1. InGa2BSb4 (Pm), +1% biaxial strain in the (001) plane: HSE06 volume 27.8 Å³ per atom
2. HfNYZr2 (P4/mmm), on the lattice of ScHfZr2N: MS2 computed band gap 0.00 eV
3. BaCdO4Sn (Pmc21): r2SCAN+D3(BJ) mean electron mass 0.32 electron masses
4. PbSi2SnTe6 (P312): r2SCAN+rVV10 density of states within about 0.2 eV of the Fermi level 0.271 states/eV per atom
5. PbSnO3 (R3m): r2SCAN (remark: without LO-TO splitting) top optical phonon 651 cm⁻¹
6. BiLiRhY (F-43m): r2SCAN volume 19.2 Å³ per atom
7. AgCo4Sn (F-43m): r2SCAN (remark: doubtful) energy of formation 0.22 eV per atom
8. KBaSb (F-43m): r2SCAN+D4 volume 46.3 Å³ per atom
9. Ag3NaSe4Sn (P-43m): SCAN volume 29.3 Å³ per atom
10. BiO4Sc (P2/c): SCAN+rVV10 (remark: doubtful: it includes the strain energy of another functional's geometry) energy of formation -2.17 eV per atom
11. Ge2HfO8Sn (Cmm2): PBEsol energy of formation -2.12 eV per atom
12. BaCl2N4Sr3 (P1): r2SCAN+D3(BJ)-ATM computed band gap 0.00 eV